Simulation summary

According to DFT-HSE06, BeZn$_2$SeTe$_2$ (space group P3m1, trigonal) has a calculated energy band gap of 1.81 eV.
According to DFT-r2SCAN, Ba2Pd2SiGe5 (space group Amm2) has a volume per atom of 21.4 Å3/atom.
According to DFT-r2SCAN, K$_2$CdSnS$_4$ (space group I$\bar{4}$2m, tetragonal) has a lattice parameter a of 7.802 Å, a c of 6.762 Å, a density ρ of 3.530 g cm⁻³, an avg. NN distance r$_{NN}$ of 2.660 Å, a shortest Cd–X distance (X in the first shell) of 2.596 Å and a maximum distance from Cd to its first-shell neighbors of 2.596 Å. When K2CdSnS4 (monoclinic) is measured, the density is 3.209 g/cm³ (X-ray density).
According to v2-sregTM, YSc2AlN4 (space group Cmmm) has a hole conductivity effective mass (directional harmonic mean) of 0.374 m₀.
At the DFT-r2SCAN level, Al$_3$B$_2$As$_5$ (space group Imm2, orthorhombic) shows a density ρ of 4.182 g cm⁻³, an avg. NN distance r$_{NN}$ of 2.220 Å, a lattice parameter a of 3.738 Å, a unit cell dimension b of 19.13 Å, a c of 5.299 Å and an average As-site bond length (first coordination sphere) of 2.273 Å.
At the mBEEF level, LiC$_2$O$_2$ (space group C2/m, monoclinic) (+1% biaxial strain in the (010) plane) shows a strain-induced change in total energy of -0.390 meV per atom and a mean in-plane stress σ$_∥$ (positive = tensile) of 1.056 GPa.
According to DFT-r2SCAN, Ag$_2$In$_3$Sn (space group Fmm2, orthorhombic) has a volume per atom of 22.6 Å3/atom.
At the mBJ level, Zr$_3$N$_4$ (space group R$\bar{3}$m, rhombohedral) (-1.6% biaxial strain in the (0001) plane) shows a calculated smallest direct gap of 1.732 eV. Experimentally, unstrained Zr3N4 (cubic Th3P4 type, I-43d) has a band gap of 1.6 eV (direct; spectroscopy combined with theory, soft X-ray spectroscopy).
According to DFT-PBEsol, rhombohedral double perovskite Ba$_2$BiTaO$_6$ (-1% biaxial strain in the (10-10) plane) has a static relative permittivity of 71.0.
According to optPBE-vdW, LaGaAl (space group P6$_3$/mmc, hexagonal) has a DOS near E$_F$ (about ±0.2 eV) of 0.600 states/eV per atom, an arithmetic mean of the Voigt and Reuss shear moduli of 49.21 GPa, an E$_{Hill}$ of 117.5 GPa, an elastic constant C$_{11}$ of 144.6 GPa, an elastic constant C$_{12}$ of 36.37 GPa and an elastic constant C$_{13}$ of 33.68 GPa.
According to DFT-PBEsol, Na$_3$BrI$_2$ (space group I4/mmm, tetragonal) has a volume per atom of 30.7 Å3/atom.
According to DFT-r2SCAN, ordered Sr$_{0.5}$Ca$_{0.5}$O (space group R$\bar{3}$m, rhombohedral) (remark: without LO-TO splitting) has a highest optical phonon frequency at Γ of 457 cm⁻¹.
According to DFT-r2SCAN, Cs2NaAuO (space group P4/mmm) (remark: doubtful) has a m$_e$* of 0.30 m₀.
According to DFT-r2SCAN, Rh3PtB4 (space group C222) has a calculated energy band gap of 0.00 eV.
At the MACE-MPA-0 (machine-learned potential) level, WO3 (space group P-421m) (-1.5% biaxial strain in the (001) plane) (remark: without LO-TO splitting) shows a highest optical phonon frequency at Γ of 1023 cm⁻¹.
At the PET-OMAD-S (machine-learned potential) level, Ta$_4$Nb$_4$NiPd$_3$ (space group I4mm, tetragonal) (at 6 GPa) shows a frequency of the lowest Γ-point optical mode (negative values denote imaginary frequencies) of 49.05 cm⁻¹.
At the DFT-PBEsol level, Mg2Cd2ZnTe5 (space group R3m) (+3.38% shear strain between [0001] and [1-100]) shows a frequency of the lowest Γ-point optical mode (negative values denote imaginary frequencies) of 19.38 cm⁻¹.
At the r²SCANh+SOC level, MgZn$_3$Se$_2$Te$_2$ (space group P3m1, trigonal) (at 8 GPa) shows a volume per atom of 23.7 Å3/atom.
At the PBEsol+DMFT level, CrMoNi$_{10}$ (space group I4/mmm, tetragonal) shows a largest long-lived d-shell local moment in the paramagnetic state of 0.515 μB, a largest instantaneous d-shell moment m$_{inst}$ of 2.085 μB and a quasiparticle mass renormalization of 2.029.
According to r²SCAN+SOC, LaYH$_4$ (space group P4/mmm, tetragonal) (1 + 1 superlattice) has a volume per atom of 13.4 Å3/atom.
According to rVV10, Sb$_4$Se$_3$ (space group Pnma, orthorhombic) (at 0.5 GPa) has a volume per atom of 31.8 Å3/atom.
At the DFT-r2SCAN level, LiMgTlO$_3$ (space group Imm2, orthorhombic) shows a hole conductivity effective mass (directional harmonic mean) of 1.849 m₀.
At the DFT-PBEsol level, Ti$_3$IrCo$_2$ (space group P4/mmm, tetragonal) shows a lattice parameter a of 2.941 Å, a c of 9.255 Å, a density ρ of 9.411 g cm⁻³ and an avg. NN distance r$_{NN}$ of 2.564 Å.
According to DFT (LDA), TaNbTiN$_3$ (space group Amm2, orthorhombic) has a calculated energy band gap of 0.00 eV.
At the DFT-r2SCAN level, Sn3PbSSe2Te (space group Pmm2) shows a highest phonon frequency at q = 0 for the cell used in the calculation of 193.1 cm⁻¹.
At the DFT-PBEsol level, BaSr3S4 (space group P4/mmm) shows a static relative permittivity of 12.9.
According to Stillinger-Weber (force field), CdZn7S6Se2 (space group P3m1) (remark: without LO-TO splitting) has a highest optical phonon frequency at Γ of 460 cm⁻¹.
According to DFT-HSE06, SrLaAg$_2$Ge$_2$ (space group P$\bar{3}$m1, trigonal) (remark: doubtful: it relaxed to a cell whose proportions differ from the given one's by over 8%) has an elastic constant C$_{33}$ of 60.60 GPa, an elastic constant C$_{44}$ of 30.66 GPa, a Poisson's ratio (Voigt–Reuss–Hill average) of 0.256, a longitudinal acoustic velocity (polycrystalline average) of 3.885 km s⁻¹, an aggregate shear-wave velocity V$_S$ of 2.224 km s⁻¹ and a Debye temperature derived from elastic moduli of 252.1 K.
At the OFR2 level, Hf$_4$Ti$_4$BiAsSb$_2$ (space group Amm2, orthorhombic) shows a DOS near E$_F$ (about ±0.4 eV) of 0.647 states/eV per atom.
At the DFT-r2SCAN level, SrNiRuGe2 (space group I-4m2) shows a ρ$_{0λ}$ along c of 17.79 10⁻¹⁶ Ω m².
At the DFT-r2SCAN level, BaCaPd$_2$O$_6$ (space group Amm2, orthorhombic) shows a frequency of the lowest Γ-point optical mode (negative values denote imaginary frequencies) of 93.81 cm⁻¹.
According to r²SCAN+rVV10, Ni$_7$Ge (space group Fm$\bar{3}$m, cubic) has a volume per atom of 10.7 Å3/atom.